Simulation summary

ZnGeAsSb in Cc was studied in r2SCAN meta-GGA (remark: without LO-TO splitting), where its highest Γ-point phonon frequency equals 256 1/cm.

Within SevenNet-l3i5 (machine-learned potential), GaCuMn in P63/mmc (remark: without LO-TO splitting) is found to have a highest Γ-point phonon frequency of 244 1/cm.

Within HSE06 hybrid DFT, CsO4Br in F-43m (remark: doubtful: two programs disagree under PBEsol; without LO-TO splitting) is found to have a highest Γ-point phonon frequency of 901 1/cm.

Within r2SCAN meta-GGA, AlRh2Hf in Fm-3m (remark: without LO-TO splitting) is found to have a highest Γ-point phonon frequency of 267 1/cm.